Q: What does r²SCAN with HSE06 band edges give for interstitial O in scheelite-type lutetium orthovanadate in I41/a (optimal growth conditions for forming the defect)?
A: The defect formation energy of the +2 charge state for EF at the valence band edge is 1.34 eV, the defect formation energy of the +1 charge state for EF at the valence band edge is 1.95 eV, the defect formation energy of the 0 charge state for EF at the valence band edge is 3.11 eV, the defect formation energy of the -1 charge state for EF at the valence band edge is 6.06 eV and the defect formation energy of the -2 charge state for EF at the valence band edge is 8.65 eV.

Q: What does DFT (r2SCAN) give for the (111) surface of NpPd3 in Pm-3m (ending in NpPd3 over NpPd3)?
A: The perpendicular relaxation of the outermost neptunium atoms away from the slab's central plane is 0.18 Å and the perpendicular relaxation of the outermost palladium atoms away from the slab's central plane is -0.07 Å.

Task: estimate the DFT (r2SCAN) result for As1 B1 Ba3 O3 in P63/mmc.
Answer: shortest B–O distance 1.39 Å, shortest Ba–O distance 2.74 Å and shortest Ba–As distance 3.48 Å

Task: estimate the r²SCAN+rVV10 result for a disordered solid solution of Cu2CdSnTe0.4S3.6 in I-42m.
Answer: formation enthalpy -0.48 eV/atom